Calculated properties

gaseous CF3CH2CH3, name: 1,1,1-trifluoropropane | r2SCAN-D4//ωB97X-D3(BJ) | adiabatic ionization energy 11.13 eV
fluorinated monoclinic HfO$_2$(-111) surface (18.3 F/nm²), surface Hf atom (bonded to 3 O and 4 F, and to O of the adsorbate; 2.1 Å below the adsorbate-free surface's top heavy atom) beside intact adsorbed hexafluoroacetylacetone (enol), coverage 0.76 per nm² | r2SCAN+rVV10 (remark: the surface is metastable, as it has a lower form; a bond of the surface opens) | shortest Hf–O bond length 1.95 Å | largest bond length d(Hf–O) 2.29 Å | shortest Hf–F bond length 2.05 Å | largest bond length d(Hf–F) 2.43 Å | interatomic distance of the Hf-O bond (substrate to adsorbate) 2.29 Å
amorphous SiO2 with one OH group to six Si (modelled as Si36O75H6), one Ne atom, at one cell's bottleneck, in a ring of 7 Si and 7 O atoms, centred 2.15 Å from the nearest atom of the undisturbed glass, closest contact Ne to O 2.52 Å | PBE0-D3(BJ) on r2SCAN+rVV10 geometries (remark: not checked against measurements; the glass is a bond-switching model) | bottleneck energy of the easiest permeation path through the glass, relative to the permeant in vacuum 0.34 eV | diffusion energy barrier ΔE$_{diff}$ (top of the easiest pathway through the glass, with the lowest-energy site as zero) 0.43 eV
ZrCuGeAs (P4/nmm, no. 129), r2SCAN structure | HSE06 | ρλ along the a axis at constant λ 29.6 ×10⁻¹⁶ Ω m² | resistivity–mean free path product for transport along c, constant-λ approximation 95.9 ×10⁻¹⁶ Ω m² | ρ×λ figure of merit (constant mean free path, from the isotropic average of the conductivity tensor) 38.5 ×10⁻¹⁶ Ω m²
TiSi2 (Fddd), antisite disorder, long-range order parameter 0.74, where 1 is ordered and 0 random, atoms at rest, averaged over directions | PBEsol + Kubo-Greenwood (remark: not checked against measurements) | ρ$_0$ 154 micro-ohm cm
Ni(CH2CHCH2)Cp adsorbed on Al/Ni-terminated NiAl(110) | r2SCAN+rVV10//rev-vdW-DF2 (remark: the same calculation in rev-vdW-DF2 missed its lab check on binding energies) | harmonic ΔG$_{ads}$ at 200 °C, 10 Pa 0.60 eV | harmonic ΔG$_{ads}$ at 300 °C, 10 Pa 0.84 eV | harmonic ΔG$_{ads}$ at 400 °C, 10 Pa 1.09 eV
surface reaction BO(ads) → B(ads) + O(ads) on Ir(211) | rev-vdW-DF2 (remark: this method missed its lab check; the barrier may be too low, as DFT didn't follow the whole path) | activation energy from the adsorbed reactant 1.53 eV
amorphous indium gallium oxide with an atomic In:Ga ratio of 3:1, O atom (bonded to 4 In; 3.67 Å from the defect) at an O vacancy holding one H (charge +1; as H on metal; the missing O was bonded to 3 In and 1 Ga; nearest metals In at 2.0 Å, In at 2.2 Å, In at 2.3 Å, Ga at 2.9 Å and In at 3.7 Å) | LAK on r2SCAN geometries (remark: such values missed their lab check; a learned potential made the glass; the sign means little, as η is near 1) | electric quadrupole coupling constant C_Q of the O-17 nucleus -1.52 MHz
an extra Ru atom in organosilicate glass (SiCOH) with CH2 as a quarter of its bridges, charge +2, Fermi level at mid-gap, mean over cells' lowest sites | DD-PBE0 on r2SCAN geometries (remark: not checked against measurements; the glass is a bond-switching model) | solution energy (atomic Ru reference) 0.95 eV
beta-trisilicon tetranitride, $\mathrm{H_{i}}$-$\mathrm{O_{i}}$, in its lowest form at each charge | DD-r2SCAN (remark: not checked against measurements) | ΔV$_{rel}$ (q = +1, E$_F$ = E$_V$) 3.3 Å^3 | relaxation volume in charge state +1 with the Fermi level at the conduction band minimum 5.5 Å^3 | formation energy shift per percent of tensile biaxial (001) strain, q = +1, at E$_F$ = E$_V$ -114 meV/% | dE_f/dε for uniaxial stress ∥ [100] (ε > 0 in tension, q = +1, E$_F$ = E$_{VBM}$, min. over orientations) -74 meV/% | maximum strain derivative of the defect formation energy over orientations, uniaxial tension along [100], charge state +1, Fermi level at the VBM -2 meV/%
gallium monoarsenide, Ga-site vanadium, neutral, 2 unpaired electrons | HSE06 (partly with r2SCAN force constants) + T-matrix and Boltzmann transport (remark: the same calculation in r2SCAN missed its lab check; leaves out scattering by the defect's spin or reorientation; from a small supercell, whose images affect the defect strongly) | κ$_{lat}$(300 K) at a defect concentration of 1×10¹⁷ cm⁻³ 46.2 W/m-K | lattice thermal conductivity (LTC) with 1 × 10^18 defects/cm^3 at T = 300 K 46.0 W/m-K | lattice thermal conductivity (LTC) with 1 × 10^19 defects/cm^3 at T = 300 K 44.7 W/m-K | lattice thermal conductivity (LTC) with 1 × 10^20 defects/cm^3 at T = 300 K 36.0 W/m-K | phonon heat conductivity for 1 × 10²¹ defects per cubic centimeter at 300 K 18.0 W/m-K
non-crystalline In–Ga–Zn oxide with [In]:[Ga]:[Zn] = 1:3:6, Zn atom (neighbours O at 1.90, 1.93, 1.99 and 2.06 Å; nearest metal Ga at 2.71 Å; 4.25 Å from the defect) at an O vacancy (charge +1; the missing O was bonded to 2 Ga and 2 Zn; nearest metals Ga at 1.9 Å, Zn at 2.4 Å, Zn at 2.4 Å, Ga at 2.7 Å and Ga at 3.5 Å) | LAK on r2SCAN geometries (remark: not checked against measurements; a learned potential made the glass; the isotropic part lacks core polarization; this form is never the stable one in HSE06) | contact hyperfine coupling to the Zn-67 nucleus 5.5 MHz | ⁶⁷Zn HFC tensor principal value of least magnitude 4.8 MHz | intermediate-magnitude principal value of the ⁶⁷Zn hyperfine tensor 5.1 MHz | ⁶⁷Zn hyperfine principal value (largest in magnitude) 6.5 MHz
Al(CH3CH(CH2)CH3)2(iPr-amd) adsorbed on Al/Co-terminated CoAl(110), iPr-amd: N,N'-diisopropylacetamidinate | rev-vdW-DF2 (remark: this method missed its lab check) | adsorption energy (negative values indicate binding) -1.49 eV | formation energy (reference phases: Al(s), CH$_4$(g), NH$_3$(g), H$_2$(g)) 9.02 eV
first transition state in the aqueous cleavage of the Si-N bond of Si(NH2)3-NH2 (a cluster model of silicon nitride) by HF with HCl, 3 further explicit waters, etchant at 1 mol/L, its parts already together, associative path; at this point: Si-F forms | ωB97M-V/SMD//B3LYP-D4 | Wiberg bond index of the Si–N bond to the leaving group 0.86 | intrinsic atomic orbital (IAO) charge on the Si center 1.79 e | partial charge on the leaving nitrogen from intrinsic atomic orbital analysis -1.05 e | Wiberg bond index of the forming Si–F bond 0.13
monoclinic gallium sesquioxide, $\mathrm{As_{Ga}}$ defect, in its lowest form at each charge | r2SCAN (remark: not checked against measurements) | minimum principal component of the elastic dipole tensor, charge state +2, Fermi level at the valence band maximum (positive for expansion) -0.3 eV | second-largest principal value of the elastic dipole tensor P$_{ij}$ at q = +2 with the Fermi level at the valence band edge (positive sign for expansion) 1.0 eV | largest eigenvalue of the defect force-dipole tensor at charge +2, with the Fermi level at the valence band edge (positive when the defect expands the lattice) 2.4 eV
aqueous-phase Si–N bond breaking by H$_3$PO$_4$ in silicon nitride modeled by the Si(NH$_2$)(OH)$_2$-NH$_2$ cluster, 3 further explicit waters, etchant at 1 mol/L, associative path | r2SCAN-D4/SMD//B3LYP-D4 (remark: this method missed its lab check) | relative free energy of the product complex (PC) at 25 °C, with the sum of the isolated reactants set to zero -113.1 kJ/mol
Al$_2$O$_3$ (amorphous, 7.2 surface OH per nm²), surface O atom (bonded to H and Al, and to C of the adsorbate; 1.4 Å below the adsorbate-free surface's top heavy atom) beside intact adsorbed CH2, coverage 0.90 per nm² | r2SCAN+rVV10 (remark: one small patch, and a learned potential made the glass; the surface is metastable, as it has a lower form; at best metastable, as a reacted form is lower; a bond of the surface opens) | interatomic distance between bonded O and H atoms 0.96 Å | interatomic distance between bonded O and Al atoms 2.19 Å | interatomic distance of the O-C bond (substrate to adsorbate) 1.50 Å
polar orthorhombic (Pca21) ZrO2 with Sn on 25% of the cation sites, stress-free, one quasi-random Zr24Sn8O64 cell, single domain, axis 1 the long one and 3 along the polarization as counted from fluorite | r2SCAN+rVV10 (remark: not checked against measurements) | d$_{33}$,f of a substrate-clamped film along the c axis -9.59 pm/V
(011)-oriented platinum monosilicide surface (Pnma, no. 62), outer planes as cut: Si2/Pt2/Pt2/Si2 at depths of 0.0/0.9/1.2/2.1 Å, axes: 5.7 × 3.6 × 6.0 Å | r2SCAN+rVV10//rev-vdW-DF2 (remark: not checked against measurements) | WF 5.06 eV [measured: PtSi (Pnma): work function = 4.97 eV]
gas-phase reaction [MoF4]2 → 2 MoF4 | PBE0-D3(BJ) (remark: not checked against measurements; a ground state's spin is unsure) | ΔH$_{diss}$(298 K) 87.5 kJ/mol | ΔS$_{rxn}$ at 298 K and 1 bar 176 J/(mol K)
monoclinic zirconium(IV) oxide, $\mathrm{Al_{Zr}}$ defect, charge 0, spin 1/2, about C1 symmetry, nucleus: Zr with 7 O at 2.05 to 2.32 Å, 2.32 Å from the atom with the most spin | r2SCAN on HSE06 geometries (remark: a lower, rearranged state exists; the isotropic part is numerically unsure by about 3 MHz; the isotropic part lacks core polarization; in a test radical the isotropic part was over 25% off the all-electron value) | isotropic component of the ⁹¹Zr hyperfine tensor 8.41 MHz
Σ9 (110)/(-7-78)[1-10] asymmetric tilt grain boundary in bcc W | r2SCAN | minimum W-W internuclear distance 2.50 Å
inward diffusion of H at the Cu(110) surface, 1.8 H atoms/nm², from its most stable site on the surface to that up to 2.15 Å deep | r2SCAN+rVV10 on rescaled rev-vdW-DF2 geometries | ZPE-uncorrected overall barrier 0.99 eV
a-InGaZnO$_4$, H atom (neighbours Zn at 1.98 Å (which has 4 O); nearest O at 2.37 and 2.39 Å) with the most spin in its sphere at interstitial H (charge 0; as H on metal; nearest metals Zn at 2.0 Å, Ga at 2.3 Å, Ga at 2.5 Å, Zn at 2.6 Å and Zn at 2.7 Å) | HSE06 on r2SCAN geometries (remark: a learned potential made the glass; the structure isn't a minimum in HSE06; this form is never the stable one in HSE06) | one-third of the trace of the ¹H hyperfine tensor 1171 MHz | smallest-magnitude principal value of the ¹H hyperfine tensor 1169 MHz | ¹H hyperfine coupling tensor principal component (intermediate in magnitude) 1171 MHz | ¹H hyperfine coupling tensor principal component (largest in magnitude) 1173 MHz